{"compound": "clean AlN(10-10)", "system": "surface Al atom (bonded to 3 N, and to O of the adsorbate; 0.1 Å above the adsorbate-free surface's top heavy atom) beside reacted iPrOH (split into C3H7O (on Al) and H (on N)), adsorbed at a surface density of 1.08 × 10¹⁴ per cm²", "method": "r2SCAN on r2SCAN+rVV10 geometries", "remark": "other products may be lower", "net Bader charge of the aluminum atom in the ground state [e]": 2.43, "final-state partial charge on Al from Bader analysis, including the charge of the core hole [e]": 2.78}
{"compound": "clean α-Al2O3(0001)", "system": "surface Al atom (bonded to 5 O; 0.7 Å below the adsorbate-free surface's top heavy atom) beside reacted SiF2 (split into Si (on O) and 2 × F (on Al)), adsorbed at a surface density of 0.73 × 10¹⁴ per cm²", "method": "r2SCAN on r2SCAN+rVV10 geometries", "remark": "other products may be lower", "net Bader charge of the aluminum atom in the ground state [e]": 2.48, "final-state partial charge on Al from Bader analysis, including the charge of the core hole [e]": 2.92}
{"compound": "(0001) surface of β-Si3N4 with NH2 and NH coverages of 6.0 and 6.0 nm⁻²", "system": "Al atom (in C2H6Al; bonded to 2 C, and to 3 N of the surface) of the adsorbed product of the step N-H* + AlMe3 → N-AlMe2* + CH4, adsorbed at a surface density of 0.67 × 10¹⁴ per cm²", "method": "r2SCAN on r2SCAN+rVV10 geometries", "remark": "the product may have lower forms", "net Bader charge of the aluminum atom in the ground state [e]": 2.35, "final-state partial charge on Al from Bader analysis, including the charge of the core hole [e]": 2.44, "screening electrons gained by the adsorbate with the core hole (Bader count, which overstates charge transfer)": 0.43}
{"compound": "an extra Al atom in amorphous TiSi2O6", "system": "charge +3, mean over cells", "method": "r²SCAN", "remark": "a learned potential made the glass", "atoms-in-molecules charge of Al at the migration TS [e]": 2.58, "net spin moment at the migration saddle point [μ_B]": 0, "nearest-neighbor distance of Al at the transition state of migration [Å]": 1.73, "saddle-point strain energy of the amorphous network during migration [eV]": 7.12}